At the SCAN+rVV10 level, BiAg3Se4 (I-42m, tetragonal) (remark: doubtful: it includes the strain energy of another functional's geometry) shows a formation enthalpy of -0.03 eV/atom.
According to HSE06+D3, MgGeO3 (P2_1/m, monoclinic) (uniaxially strained by +3% along [010], zero transverse strain) has an average electron effective mass of 0.39 mₑ.
According to PBEsol+DMFT, IrRu2O6 (P-3m1, trigonal) (-0.8% (0001) biaxial strain) has a theoretical E_gap of 0.00 eV.
According to GGA-PBEsol, ReKF6 (Fm-3m, cubic) ([110] axis strained uniaxially by +3%) has a crystal density of 3.071 g/cc, an average nearest-neighbor distance of 1.981 Å, a distance from fluorine to the closest atom in its first coordination shell of 1.890 Å, a longest F–neighbour distance in the first coordination sphere of 1.891 Å and an average transverse strain of -1.396 %.
According to r²SCAN, PtO2 (Pa-3, cubic) (-2.4% (111) biaxial strain) has a volume per atom of 9.7 Å3/atom.
According to HSE06, CsMg4SbBi2 (P4/mmm) has a theoretical direct band gap of 1.347 eV, a Voigt–Reuss–Hill shear modulus of 14.09 GPa, a VRH-averaged elastic modulus E of 34.59 GPa, an elastic stiffness constant C11 of 58.80 GPa, an elastic stiffness constant C12 of 8.50 GPa and an elastic stiffness constant C13 of 9.29 GPa.
At the SevenNet-0 (machine-learned potential) level, La5LuAs6 (C2/m) shows a Voigt–Reuss–Hill shear modulus of 27.33 GPa, a VRH-averaged elastic modulus E of 71.73 GPa, a ν_VRH of 0.312, a longitudinal wave speed cL in a polycrystal of 3.940 km/s, a polycrystalline shear wave velocity of 2.060 km/s and a Debye temperature derived from elastic moduli of 225.0 K.
According to r2SCAN0, K2MgI4 (Cmmm) has a theoretical direct band gap of 5.295 eV.